Simulation summary

- triclinic BOS (space group P1): r2SCAN+rVV10 and r2SCAN (remark: signs depend on the cell's orientation) piezoelectric stress coefficient (e31) 0.17 C/m², piezoelectric stress coefficient (e32) 0.12 C/m², piezoelectric stress coefficient (e33) -0.01 C/m², piezoelectric stress coefficient (e34) -0.11 C/m², piezoelectric stress coefficient (e35) -0.01 C/m², piezoelectric stress coefficient (e36) -0.01 C/m²
- tetragonal MgCr<sub>5</sub>S<sub>8</sub> (space group I-4m2): r2SCAN+U and HSE06 (remark: signs depend on the cell's orientation) piezoelectric stress coefficient (e15) 0.25 C/m², piezoelectric stress coefficient (e31) -0.16 C/m²
- cubic NaCaIrH<sub>6</sub> (space group F-43m): r2SCAN meta-GGA (remark: signs depend on the cell's orientation) piezoelectric stress coefficient (e14) 0.07 C/m²
- wurtz-kesterite Li<sub>2</sub>ZnSnSe<sub>4</sub>: r2SCAN meta-GGA (remark: signs depend on the cell's orientation) piezoelectric stress coefficient (e11) -0.16 C/m², piezoelectric stress coefficient (e12) 0.10 C/m², piezoelectric stress coefficient (e13) 0.12 C/m², piezoelectric stress coefficient (e15) -0.01 C/m², piezoelectric stress coefficient (e24) 0.01 C/m², piezoelectric stress coefficient (e26) 0.10 C/m²
- SnS (space group Cmc21): r2SCAN+rVV10 and r2SCAN (remark: signs depend on the cell's orientation) piezoelectric stress coefficient (e15) -0.95 C/m², piezoelectric stress coefficient (e24) 0.76 C/m², piezoelectric stress coefficient (e31) 0.27 C/m², piezoelectric stress coefficient (e32) 0.32 C/m², piezoelectric stress coefficient (e33) -1.94 C/m²
- monoclinic ordered SnSe<sub>0.5</sub>S<sub>1.5</sub> (space group Pm): r2SCAN+rVV10 and r2SCAN (remark: signs depend on the cell's orientation) piezoelectric stress coefficient (e11) 0.04 C/m², piezoelectric stress coefficient (e12) 0.00 C/m², piezoelectric stress coefficient (e13) 0.00 C/m², piezoelectric stress coefficient (e15) 0.00 C/m², piezoelectric stress coefficient (e24) 0.07 C/m², piezoelectric stress coefficient (e26) 0.03 C/m²
- monoclinic Li<sub>2</sub>SO<sub>4</sub>·H<sub>2</sub>O (space group P2<sub>1</sub>): r2SCAN meta-GGA (remark: signs depend on the cell's orientation) piezoelectric stress coefficient (e34) 0.14 C/m², piezoelectric stress coefficient (e36) -0.02 C/m²
- cubic ordered In<sub>0.875</sub>Al<sub>0.125</sub>Sb (space group F-43m): r2SCAN+rVV10 and r2SCAN (remark: signs depend on the cell's orientation) piezoelectric stress coefficient (e14) 0.13 C/m²
- orthorhombic C3H4AgN3 (space group Pna21): r2SCAN+rVV10 and r2SCAN (remark: signs depend on the cell's orientation) piezoelectric stress coefficient (e15) 0.05 C/m², piezoelectric stress coefficient (e24) -0.13 C/m², piezoelectric stress coefficient (e31) 0.12 C/m², piezoelectric stress coefficient (e32) -0.10 C/m², piezoelectric stress coefficient (e33) -0.08 C/m²
- monoclinic ordered Sr<sub>0.75</sub>Ca<sub>0.25</sub>SnO<sub>3</sub> (space group Pm): r2SCAN meta-GGA (remark: signs depend on the cell's orientation) piezoelectric stress coefficient (e31) 0.05 C/m², piezoelectric stress coefficient (e32) -0.07 C/m², piezoelectric stress coefficient (e33) 0.06 C/m², piezoelectric stress coefficient (e35) -0.02 C/m²
- orthorhombic LiHSeO<sub>3</sub> (space group P2<sub>1</sub>2<sub>1</sub>2<sub>1</sub>): r2SCAN meta-GGA (remark: signs depend on the cell's orientation) piezoelectric stress coefficient (e14) 0.04 C/m², piezoelectric stress coefficient (e25) 0.09 C/m², piezoelectric stress coefficient (e36) -0.05 C/m²
- orthorhombic LiH<sub>2</sub>PO<sub>3</sub> (space group Pna2<sub>1</sub>): r2SCAN meta-GGA (remark: signs depend on the cell's orientation) piezoelectric stress coefficient (e15) -0.06 C/m², piezoelectric stress coefficient (e24) -0.03 C/m², piezoelectric stress coefficient (e31) -0.12 C/m², piezoelectric stress coefficient (e32) -0.18 C/m², piezoelectric stress coefficient (e33) 0.06 C/m²
- rhombohedral ordered CdSe<sub>0.2</sub>S<sub>0.8</sub> (space group R3m): r2SCAN+rVV10 and r2SCAN (remark: signs depend on the cell's orientation) piezoelectric stress coefficient (e15) -0.18 C/m², piezoelectric stress coefficient (e22) -0.26 C/m², piezoelectric stress coefficient (e31) -0.17 C/m², piezoelectric stress coefficient (e33) 0.37 C/m²
- tetragonal Ag<sub>2</sub>BeSiS<sub>4</sub> (space group I-4): r2SCAN meta-GGA (remark: signs depend on the cell's orientation) piezoelectric stress coefficient (e14) 0.32 C/m², piezoelectric stress coefficient (e15) -0.01 C/m², piezoelectric stress coefficient (e31) 0.03 C/m², piezoelectric stress coefficient (e36) 0.07 C/m²
- monoclinic ZnInGaTe<sub>2</sub>Se<sub>2</sub> (space group C2): r2SCAN+rVV10 and r2SCAN (remark: signs depend on the cell's orientation) piezoelectric stress coefficient (e14) -0.04 C/m², piezoelectric stress coefficient (e16) -0.16 C/m², piezoelectric stress coefficient (e21) -0.16 C/m², piezoelectric stress coefficient (e22) -0.02 C/m², piezoelectric stress coefficient (e23) 0.15 C/m², piezoelectric stress coefficient (e25) -0.04 C/m²
- monoclinic Ca<sub>4</sub>EuO(BO<sub>3</sub>)<sub>3</sub> (space group Cm): r2SCAN and HSE06 (remark: signs depend on the cell's orientation) piezoelectric stress coefficient (e11) 0.26 C/m², piezoelectric stress coefficient (e12) 0.46 C/m², piezoelectric stress coefficient (e13) -0.14 C/m², piezoelectric stress coefficient (e15) 0.26 C/m², piezoelectric stress coefficient (e24) 0.33 C/m², piezoelectric stress coefficient (e26) 0.82 C/m²
- monoclinic Al<sub>10</sub>Si<sub>2</sub>O<sub>19</sub> (space group Pm): r2SCAN meta-GGA (remark: signs depend on the cell's orientation) piezoelectric stress coefficient (e31) -0.02 C/m², piezoelectric stress coefficient (e32) -0.11 C/m², piezoelectric stress coefficient (e33) 0.38 C/m², piezoelectric stress coefficient (e35) -0.29 C/m²
- Ca3SiO5 (space group P63mc): r2SCAN meta-GGA (remark: signs depend on the cell's orientation) piezoelectric stress coefficient (e15) 0.18 C/m², piezoelectric stress coefficient (e31) 0.61 C/m², piezoelectric stress coefficient (e33) -0.94 C/m²
- tetragonal ordered In<sub>0.5</sub>Al<sub>0.5</sub>N (space group I-42d): r2SCAN meta-GGA (remark: signs depend on the cell's orientation) piezoelectric stress coefficient (e14) 0.59 C/m², piezoelectric stress coefficient (e36) 0.63 C/m²
- monoclinic Ba<sub>2</sub>VOF<sub>6</sub> (space group Cc): r2SCAN+U and HSE06 (remark: signs depend on the cell's orientation) piezoelectric stress coefficient (e11) -0.05 C/m², piezoelectric stress coefficient (e12) -0.04 C/m², piezoelectric stress coefficient (e13) -0.41 C/m², piezoelectric stress coefficient (e15) 0.15 C/m², piezoelectric stress coefficient (e24) -0.07 C/m², piezoelectric stress coefficient (e26) -0.03 C/m²
- monoclinic Ag<sub>3</sub>SnF<sub>7</sub> (space group Cm): r2SCAN meta-GGA (remark: signs depend on the cell's orientation) piezoelectric stress coefficient (e11) 0.16 C/m², piezoelectric stress coefficient (e12) 0.35 C/m², piezoelectric stress coefficient (e13) 0.00 C/m², piezoelectric stress coefficient (e15) -0.15 C/m², piezoelectric stress coefficient (e24) 0.39 C/m², piezoelectric stress coefficient (e26) -0.04 C/m²
- rhombohedral Mn<sub>2</sub>TiSnO<sub>6</sub> (space group R3): r2SCAN+U and HSE06 (remark: signs depend on the cell's orientation) piezoelectric stress coefficient (e11) 0.27 C/m², piezoelectric stress coefficient (e14) 0.03 C/m², piezoelectric stress coefficient (e15) 0.63 C/m², piezoelectric stress coefficient (e22) 0.44 C/m², piezoelectric stress coefficient (e31) 0.36 C/m², piezoelectric stress coefficient (e33) 1.55 C/m²
- monoclinic Ca<sub>7</sub>CuPt<sub>2</sub>O<sub>12</sub> (space group C2): r2SCAN and HSE06 (remark: signs depend on the cell's orientation) piezoelectric stress coefficient (e34) -0.16 C/m², piezoelectric stress coefficient (e36) -0.08 C/m²
- monoclinic LaSnF<sub>7</sub> (space group P2<sub>1</sub>): r2SCAN meta-GGA (remark: signs depend on the cell's orientation) piezoelectric stress coefficient (e34) 0.00 C/m², piezoelectric stress coefficient (e36) -0.07 C/m²
- CuAu-ordered CuInTe<sub>2</sub>: r2SCAN+rVV10 and r2SCAN (remark: signs depend on the cell's orientation) piezoelectric stress coefficient (e15) -0.05 C/m², piezoelectric stress coefficient (e31) -0.03 C/m²
- tetragonal Ag<sub>6</sub>TaVS<sub>8</sub> (space group P-4m2): r2SCAN+rVV10 and r2SCAN (remark: signs depend on the cell's orientation) piezoelectric stress coefficient (e15) -0.04 C/m², piezoelectric stress coefficient (e31) -0.04 C/m²
- monoclinic MgZn<sub>2</sub>Te<sub>3</sub> (space group Cc): r2SCAN+rVV10 and r2SCAN (remark: signs depend on the cell's orientation) piezoelectric stress coefficient (e11) 0.02 C/m², piezoelectric stress coefficient (e12) -0.02 C/m², piezoelectric stress coefficient (e13) 0.00 C/m², piezoelectric stress coefficient (e15) 0.01 C/m², piezoelectric stress coefficient (e24) 0.01 C/m², piezoelectric stress coefficient (e26) -0.02 C/m²
- rhombohedral AlN (space group R3m): r2SCAN meta-GGA (remark: signs depend on the cell's orientation) piezoelectric stress coefficient (e15) 0.30 C/m², piezoelectric stress coefficient (e22) -0.09 C/m², piezoelectric stress coefficient (e31) 0.40 C/m², piezoelectric stress coefficient (e33) -0.90 C/m²
- monoclinic Ti<sub>2</sub>O<sub>2</sub>F<sub>3</sub> (space group Cc): r2SCAN+U and HSE06 (remark: signs depend on the cell's orientation) piezoelectric stress coefficient (e11) 0.06 C/m², piezoelectric stress coefficient (e12) 0.12 C/m², piezoelectric stress coefficient (e13) 0.00 C/m², piezoelectric stress coefficient (e15) -0.25 C/m², piezoelectric stress coefficient (e24) -0.76 C/m², piezoelectric stress coefficient (e26) 0.35 C/m²
- rhombohedral As<sub>2</sub>TeSe<sub>2</sub> (space group R3m): r2SCAN+rVV10 and r2SCAN (remark: signs depend on the cell's orientation) piezoelectric stress coefficient (e15) -0.77 C/m², piezoelectric stress coefficient (e22) 9.41 C/m², piezoelectric stress coefficient (e31) -0.08 C/m², piezoelectric stress coefficient (e33) -0.74 C/m²
- CuZn2AlSe4 (space group I-42m): r2SCAN meta-GGA (remark: signs depend on the cell's orientation) piezoelectric stress coefficient (e14) -0.05 C/m², piezoelectric stress coefficient (e36) -0.02 C/m²
- Y3CuGeS7 (space group P63): r2SCAN meta-GGA (remark: signs depend on the cell's orientation) piezoelectric stress coefficient (e14) 0.07 C/m², piezoelectric stress coefficient (e15) 0.25 C/m², piezoelectric stress coefficient (e31) 0.32 C/m², piezoelectric stress coefficient (e33) -1.78 C/m²